First-principles data

crystal	space group	case	theory	remark	result
hafnium orthosilicate	I41/amd	La-P pair (La_Hf–P_Si), charge -1, spin 1/2, about C1 symmetry, nucleus: La with 8 O at 2.31 to 2.49 Å, part of the defect, 3.84 Å from the atom with the most spin	r2SCAN on HSE06 geometries	this charge is never the stable one; the isotropic part lacks core polarization	¹³⁹La Fermi contact hyperfine coupling 3.46 MHz; ¹³⁹La dipolar hyperfine term A_dip (A∥ = A_iso + 2A_dip) 0.39 MHz
N2H4 adsorbed on Rh(111) precovered with 9.9 F per nm²	-	1.01 nm² cell	optB88-vdW//rev-vdW-DF2	the same calculation in rev-vdW-DF2 missed its lab check on clean surfaces	adsorption energy E_ads (negative = bound) -3.68 eV; change in adsorption energy relative to the clean surface (positive = weaker binding) -2.16 eV
a shorted capacitor of polar (Pca21) Hf0.5Zr0.5O2 (001) between RuAl(110) electrodes	-	8 cation planes thick, ordered alloy, CsCl-type RuAl strained to fit the film, abrupt single-domain model, polarization counted from cubic fluorite, with 1/2 O added for each outermost cation at its top interface	LDA on r2SCAN+rVV10 geometries	not checked against measurements; such voltages were far off in lab checks, mostly with the wrong sign	built-in potential difference at zero D field (electron SBH, top minus bottom) 0.01 V
2H-tungsten(IV) selenide	-	Cl-H pair (Cl_Se–H_i), 2H phase, experimental lattice parameters, 0 charge state, Cs symmetry	DFT (r2SCAN)	-	bond length r(H–W) in the defect centre 1.615 Å; bond length r(Cl–H) in the defect centre 1.907 Å; total spin moment m_spin 0 Bohr magnetons
Zr(cyclo[C(CH2)CHCHCHCH]) adsorbed on Al-terminated D023-ZrAl3(110)	-	-	rev-vdW-DF2	-	net atoms-in-molecules (AIM) charge of the adsorbate 0.30 e; work function change upon adsorption at one adsorbate per 1.47 nm² -0.22 eV; highest adsorbate normal-mode frequency (harmonic approximation) 3150 cm⁻¹
α-cristobalite SiO2(101) surface with 4.9 single silanol groups per nm²	-	band of the skeletal bend at Mo bonded to three N and O (mixed with the Mo-N stretch of N bonded to C and Mo; skeletal bend at C bonded to three C and N; the higher in wavenumber of 2 such; one mode per cell) at the reacting site after the step O-H* + Mo(NtBu)2(NMe2)2 → O-Mo(NtBu)2(NMe2)* + HNMe2, 1.6 nm² surface cell	r2SCAN+rVV10	not checked against measurements; the product may have lower forms	integrated IR absorption intensity per cell, polarised along the surface normal 5.4 km/mol
surface reaction SiCl3CH3_ads → SiCl2CH3_ads + Cl_ads on NiSi(010) terminated by both Ni and Si atoms (axis convention b < a < c)	-	-	r2SCAN+rVV10//rev-vdW-DF2	not checked against measurements	ΔE_rxn (species adsorbed separately) -1.31 eV
rutile titania	-	Ti-site Cu, spin magnetic moments of 1 and 0 μB in charge states -2 and -3, respectively	DD-r2SCAN	a lower electronic state was found; depends on the cell's size; the host also self-traps holes; such values missed their lab check	classical (Franck-Condon) emission energy for radiative hole capture at charge -3 2.19 eV
F-43m phase of GaAs with Sc-for-Ga substitution at 6.25% of the Ga positions (doping level 1.4×10²¹ cm⁻³)	-	neutral dopants on a regular lattice, r2SCAN cell of the dopant-free crystal, SOC off	LAK on r2SCAN geometries	not checked against measurements	mean energy of the Sc d level in the conduction band relative to the VBM 2.66 eV; conduction-band Sc d-level bottom (VBM set to zero) 1.80 eV; Sc d-level top in the CB (relative to VBM) 4.33 eV; filling fraction of the Sc d band within the conduction band 0.0 %; dopant (Sc) contribution to the Sc d level within the conduction band (CB) 49 %
the reactant complex of the gas-phase protolysis SiCl(CH3)2(OH) + H2O → SiCl(CH3)(OH)2 + CH4	-	singlet	ωB97X-D3(BJ)	-	Si–C distance (bond broken in the reaction) 1.85 Å; Si-C Mayer bond order (bond broken by the reaction) 1.15; H–O distance (bond broken in the reaction) 0.97 Å; H-O Mayer bond order (bond broken by the reaction) 0.98; Si-O bond distance (bond that forms during the reaction) 3.46 Å; Si-O Mayer bond order (bond formed by the reaction) 0.00
copper	Fm-3m	cleavage through a sheet of Cd on Cu sites in the (100) plane, Cd at the cleaved surface after relaxation, Cd areal density 3.92 nm⁻², i.e. 1 per 4 in-plane primitive cells, uncharged cell, interlayer spacing 1.79 Å at the cut	DFT (r2SCAN)	-	net Bader charge of cadmium 0.21 e; shortest Cd-Cu interatomic distance 2.581 Å; Cd height above the topmost host atom 0.49 Å
the reaction CCCHCC* → CCHCC* + C* on Al/Ru-terminated RuAl(110)	-	-	harmonic transition-state theory on optB88-vdW//rev-vdW-DF2	the same calculation in rev-vdW-DF2 missed its lab check on barriers	log10 of the forward rate constant in s⁻¹ at 200 °C -3.6; log10 of the forward rate constant in s⁻¹ at 300 °C -0.6; log10 of the forward rate constant in s⁻¹ at 400 °C 1.4; log10 of the reverse rate coefficient in s⁻¹ per surface site at 300 °C, for unit coverages of the reacting species -3.8
adsorbate-free cubic-phase TaN(100) with structural distortion	-	surface Ta atom (bonded to 5 N, and to Sn of the adsorbate; 0.7 Å below the adsorbate-free surface's top heavy atom) beside reacted Sn(NMe2)4 (split into C6H18N3Sn (on Ta) and C2H6N (on Ta)), coverage 0.65 × 10¹⁴ cm⁻²	PBEsol ΔSCF on r2SCAN+rVV10 geometries	its lab check passed, but had no case like this; the thin slab distorts; the surface is metastable, as it has a lower form; the slab is probably too thin, so it may be 0.4 eV off; its calibration, in a metal, may not carry over; other products may be lower	Ta 4f7/2 binding energy (referenced to the Fermi level, calibrated to one measured line) 23.61 eV
4H-carborundum	-	Al-B pair (Al_Si–B_C), 4H polytype, charge -1, spin 1/2, on the hexagonal site of Si and the quasi-cubic site of C, about Cs symmetry, nucleus: C with 4 Si at 1.88 to 1.90 Å, 2.99 Å from the atom with the most spin	hybrid DFT (HSE06)	-	¹³C isotropic hyperfine parameter a_iso 14.8 MHz; dipolar ¹³C hyperfine coupling constant T (A∥ = a_iso + 2T) 3.94 MHz; N↑ − N↓ in the atom's Voronoi cell 0.037 electrons; site-projected net spin of s character (PAW sphere) 0.003 electrons; atomic p spin population ρ_p (PAW sphere) 0.021 electrons
splitting of surface-bound SiH3CH3 into adsorbed SiH2CH3 and one hydrogen adatom on the silicon-terminated (110) face of Mo3Si precovered with 17.7 fluorine atoms per square nanometer	-	supercell area of 1.35 nm²	harmonic transition-state theory on r2SCAN+rVV10//rev-vdW-DF2	the same calculation in rev-vdW-DF2 missed its lab check on clean surfaces' barriers; the surface itself rearranges; the layer rearranges into a higher form than its reference, and a lower one may exist; an adsorbed state may be short-lived	log10 of the reverse rate coefficient in s⁻¹ per surface site at 300 °C, for unit coverages of the reacting species 0.8
O adsorbed at 0.8 per nm² on Ge(100)-(2×1) with one Cl terminating each dimer atom	-	reaction 1/2 O2(g) → O(surface), 1.28 nm² supercell	r2SCAN+rVV10	this method missed its lab check on metals; a rebuilt layer, which a real surface needn't reach	avg. reaction energy, zero to current coverage -2.63 eV